Calculated properties

Within r²SCAN+rVV10, Mg4BAsSe4 [Cmc21, no. 36] is found to have a total magnetic moment per atom of 0.00 Bohr magnetons per atom.

PbGe2O6 [P-31m, no. 162] was studied in r²SCAN, where its V/N equals 10.8 Å^3/atom.

Within r²SCAN, GeSe2S [P21/c, no. 14] is found to have an E_form of -0.23 eV per atom.

Mg2NbN3 [P42/mmc, no. 131] was studied in r²SCAN, where its V/N equals 16.1 Å^3/atom.

Within r²SCAN+rVV10, Ta4Ni7Ir7Se2 [Immm, no. 71] is found to have a total magnetic moment per atom of 0.00 Bohr magnetons per atom.

Within r²SCAN+rVV10, TaNF2 [Pmc21, no. 26] is found to have an E_form of -2.48 eV per atom.

Within r²SCAN, V3W5Cu2 [P-3, no. 147] is found to have a V/N of 14.3 Å^3/atom.

Experimentally, ZnO (wurtzite, P63mc) has a band gap of 3.37 eV. zinc oxide [Cmcm, no. 63] was studied in HSE, where its calculated minimum direct band gap equals 2.83 eV.

Within GGA-PBEsol, NiPd6TlH2 [P4/mmm, no. 123] is found to have a ρ of 12.08 g/cm3, a signed distance to the hull of all other phases (positive above) of 53 meV/atom and a DOS at the Fermi level of 0.89 per eV per atom.

ZrN2O5 [P-1, no. 2] was studied in r²SCAN+rVV10, where its ρ equals 2.78 g/cm3, its signed distance to the hull of all other phases (positive above) equals 66 meV/atom and its cohesive energy per atom equals 5.22 eV per atom.

Within HSE, Ba2OI2 [Ibam, no. 72] is found to have a calculated band gap of 4.14 eV.

Within r²SCAN, pseudobrookite ferric titanate(011) surface is found to have a surface energy γ of 0.84 J m⁻².

Within r²SCAN+rVV10, Bi2CuAlS5 [Pnma, no. 62] is found to have an E_form of -0.63 eV per atom.

Within r²SCAN+rVV10, HgCd2BeTe4 [Pmc21, no. 26] is found to have a V/N of 31.0 Å^3/atom.

Within r²SCAN+U, CrV3O8 [P-1, no. 2] is found to have an E_form of -2.41 eV per atom.

Within GGA-PBEsol, ReTc3(321) surface [Pm-3n, no. 223] is found to have a surface energy γ of 3.21 J m⁻².

InCrO3 [R3c, no. 161] was studied in r²SCAN+U, where its E_form equals -2.11 eV per atom.

Ca4P2Se [R-3m] was studied in r²SCAN, where its ρ equals 2.60 g/cm3, its signed distance to the hull of all other phases (positive above) equals 155 meV/atom and its cohesive energy per atom equals 3.98 eV per atom.

Ba2WPN5 [Pnma, no. 62] was studied in r²SCAN, where its total magnetic moment per atom equals 0.00 Bohr magnetons per atom.

Within r²SCAN+U, nickel metaborate [C2/c, no. 15] is found to have a V/N of 7.7 Å^3/atom.

InAlSe2S [P61, no. 169] was studied in r²SCAN+rVV10, where its V/N equals 25.5 Å^3/atom.

RbTiCdAs2 [Cmme] was studied in r²SCAN, where its ρ equals 4.73 g/cm3, its signed distance to the hull of all other phases (positive above) equals 57 meV/atom and its cohesive energy per atom equals 3.14 eV per atom.

Within r²SCAN, ZrRuO4 [I41/amd, no. 141] is found to have a V/N of 10.2 Å^3/atom.

Within HSE, AlB4O7(OH) [Pmmn, no. 59] is found to have a calculated band gap of 7.35 eV.

Within r²SCAN, Mg4Cd2Pb3 [Immm, no. 71] is found to have a ρ of 6.38 g/cm3, a signed distance to the hull of all other phases (positive above) of 52 meV/atom, a cohesive energy per atom of 2.00 eV per atom and a DOS at the Fermi level of 0.19 per eV per atom.

Within r²SCAN, NbVMn4 [F-43m, no. 216] is found to have a ρ of 7.29 g/cm3, a signed distance to the hull of all other phases (positive above) of 148 meV/atom, a cohesive energy per atom of 3.95 eV per atom and a DOS at the Fermi level of 0.71 per eV per atom.

Within r²SCAN+rVV10, Fr4SnTe4(101) surface [P-421c, no. 114] (another termination) is found to have a surface energy γ of 0.30 J m⁻².

Within r²SCAN+rVV10, Hg2GeTe4 [I-4, no. 82] is found to have a V/N of 32.6 Å^3/atom.

Na2SrGe [Fm-3m, no. 225] was studied in r²SCANh, where its total magnetic moment per atom equals 0.00 Bohr magnetons per atom.

Within a learned potential, on a structure that the potential relaxed and DFT didn't, ZnCo3Sb4O14 [P63, no. 173] is found to have a volume after relaxation with a machine-learning interatomic potential instead of DFT of 12.60 Å^3/atom, a MLIP formation energy (MLIP-relaxed structure, no DFT relaxation) of -1.505 eV per atom and a MLP-predicted formation energy with respect to competing phases for a structure relaxed by the MLP only, without DFT of 127 meV/atom.

Sr3ZnTcO6 [R-3c, no. 167] was studied in HSE, where its calculated band gap equals 3.34 eV.

Within r²SCAN+rVV10, Al3Si4Sb3 [Pm] (no spin) is found to have a ρ of 3.63 g/cm3 and a cohesive energy per atom of 3.97 eV per atom.